Calculated properties

Task: estimate the hybrid DFT (HSE06) result for hafnium-doped wurtzite Al₀.₆₇Sc₀.₃₃N (18.8% of the cation sites) with 6.25% compensating cation vacancies (stress-free, one quasi-random Al20Sc16Hf9N48 cell, single domain) (remark: not checked against measurements).
Answer: piezoelectric constant e33 5.41 C/m2, piezoelectric constant e31 -0.93 C/m2, piezoelectric constant e15 -0.03 C/m2 and piezoelectric stress constant e31,f of a clamped thin film -6.91 C/m2

Q: What does DFT (r2SCAN) give for Mg-substituted polar orthorhombic ZrO₂ with Mg on 3.12% of cation sites and 1.56% of the O sites vacant to compensate it ((001) film at 0% biaxial strain, one quasi-random Zr31MgO63 cell, single domain, axis 1 the long one and 3 along the polarization as counted from fluorite) (remark: not checked against measurements)?
A: The piezoelectric constant e33 is -1.31 C/m2, the piezoelectric constant e31 is -1.78 C/m2, the piezoelectric constant e32 is -1.83 C/m2, the piezoelectric constant e15 is -0.29 C/m2 and the piezoelectric constant e24 is 0.70 C/m2.

Q: What does DFT (LDA) give for AlN (wurtzite), Sc content 50% of all cation sites, Sc in alternate (0001) layers only (stress-free, Al24Sc24N48 cell, single domain) (remark: functionals disagree widely)?
A: The piezoelectric constant e33 is 2.40 C/m2.

Q: What does DFT (LDA) give for wurtzite-structure ZnS with 25% of its cation sites occupied by Cd (stress-free, one quasi-random Zn36Cd12S48 cell, single domain) (remark: not checked against measurements)?
A: The piezoelectric constant e33 is 0.28 C/m2, the piezoelectric constant e31 is -0.20 C/m2, the piezoelectric constant e15 is -0.14 C/m2 and the piezoelectric stress constant e31,f of a clamped thin film is -0.30 C/m2.